formula, system, theory, remark, result
hydroxylated α-Al2O3 (0001) facet with bridge-bonded OH at a surface concentration of 15.3/nm², "Al atom (in AlHO; bonded to O, and to 3 O of the surface) of the adsorbed product of the step (O)2AlMe* + H2O → (O)2Al(OH)* + CH4 (earlier: AlMe3 monomer binds at O-H and loses Me as CH4, then the grafted group loses Me as CH4 to another O-H), at a coverage of 0.73/nm²", r2SCAN ΔSCF on r2SCAN+rVV10 geometries, "its lab check passed, but had no case like this; the product may have lower forms", core-level Al 2p3/2 binding-energy shift (relative to the substrate's own line) 0.10 eV; initial-state part of the Al 2p3/2 shift (relative to the substrate's own line) -0.46 eV
"AlN(0001), with three F for every four top Al atoms", "surface Al atom (bonded to F and 3 N; 1.7 Å below the adsorbate-free surface's top heavy atom) beside intact adsorbed EtSH, coverage 1.00 per nm²", PBEsol ΔSCF on r2SCAN+rVV10 geometries, "its lab check passed, but had no case like this; the slab has an unscreened polarization field; the slab's own field lowers the top's lines by roughly 0.55 eV against the substrate's; a bond of the surface opens", core-level Al 2p3/2 binding-energy shift (relative to the substrate's own line) -0.40 eV